Calculated properties

Q: What does LAK on r2SCAN geometries give for an O atom (bonded to 2 In and 1 Ga; 3.43 Å from the defect) at interstitial H (charge -1; as a hydroxyl; nearest metals Ga at 2.4 Å, Zn at 2.6 Å, In at 2.8 Å, Ga at 3.1 Å and Zn at 3.3 Å) in amorphous InGaZnO4 (remark: such values missed their lab check; a learned potential made the glass; metals trap two of the electrons, and in HSE06 such forms are almost never as stable as charge +1; includes a lasting rearrangement of the glass)?
A: The electric quadrupole coupling constant C_Q of the O-17 nucleus is 4.11 MHz.